Simulation summary

- X1-gadolinium oxyorthosilicate: r²SCAN+U, at the ground state's structure estimated depth of the Ce³⁺ 5d level below the conduction band edge 0.59 eV
- FeAsO3 [#14]: r²SCAN+U atomic volume 16 Å³/atom
- K5Cu3Hf4O12 [#189]: HSEsol calculated energy gap 3.6 eV
- AgAu4 [I4/m]: DFT-r2SCAN magnetic moment 0.0 μB per atom
- Ce2AsO2 [#164], point defect He_i: DFT-r2SCAN binding energy Eb of one inserted He atom -0.65 eV, relaxation volume of one He interstitial 2.2 Å3, change in total cell magnetisation on addition of one helium atom 0.06 μB
- MgTi3N4 [#221]: DFT-r2SCAN K0 270 GPa
- Cu2SiSe3 [#9]: DFT-HSE06 calculated energy gap 1.4 eV
- BiIn2O3F3 [#13]: DFT-r2SCAN calculated energy gap 2.6 eV
- La2Y3TaWO12 [C2]: DFT-r2SCAN E_form -3.5 eV/atom
- (110)-oriented BaPb3S4 surface [#221]: r²SCAN+rVV10 specific surface energy 0.5 J/m^2
- Cd14SnTe16 [#111], point defect Cu_i: r²SCAN+rVV10 (remark: may include the filling of a band) binding energy Eb of one inserted Cu atom -0.33 eV
- Mg2RuCl6 [#148]: DFT-HSE06 calculated minimum direct band gap 3.70 eV
- Tl3Hf2Zr4N4 [#187]: DFT-r2SCAN rigidity modulus 75 GPa, tensile modulus 192 GPa
- Zr2MoC3 [#12]: DFT-r2SCAN magnetic moment 0.0 μB per atom
- lithium imide [#62]: DFT-r2SCAN atomic volume 8 Å³/atom
- Rb2LiAlF6 [#225]: DFT-r2SCAN E_form -3.4 eV/atom